Simulation summary

crystal, space group, case, method, remark, ionization potential [eV]
BiSb3Se2Te4, Pm, "sheet, 2 layers", PBE+D3(BJ), doubtful, 4.5
monoclinic WMo2S3Se3, Cm, "2D form, layer count 1", rev-vdW-DF2, doubtful, 5.8
Mo3SeS5, -, 2D form, SCAN, doubtful, 5.9
PbSiC2, P3m1, "(11-20) surface, 3.4 Å film", PW91, -, 4.8
ZrGeO4, I41/a, "(001) surface, 7.9 Å film", LDA, -, 7.8
cristobalite-type GeO2, P4_12_12, "(001) slab, 7.3 Å thick", HSE03, -, 9.2
monoclinic scandium indium nitride Sc3InN4, C2/m, "(010) slab, 8.0 Å thick", PBE, -, 3.8
rhombohedral SnSb2Te4, R-3m, "2D form, layer count 1", r2SCAN, -, 5.0